DFT results

Compound & System & Method & Remark & Result \\
\hline
Ga₂O₃ in the amorphous state & O atom (bonded to 3 Ga; 3.86 Å from the defect) at interstitial H (charge -1; as a hydroxyl; nearest metals Ga at 2.3 Å, Ga at 2.3 Å, Ga at 2.4 Å, Ga at 2.5 Å and Ga at 2.9 Å) & LAK on r²SCAN geometries & such values missed their lab check; a learned potential made the glass; metals trap two of the electrons; includes a lasting rearrangement of the glass & oxygen-17 quadrupolar coupling C_Q 4.37 MHz \\
Al1 N1 & Al-site vanadium, total magnetic moment 0 μB for q = +2 and 1 μB for q = +1 & DD-r²SCAN & - & (+2/+1) CTL above the VBM 1.64 eV; (+2/+1) CTL below the CBM 5.01 eV \\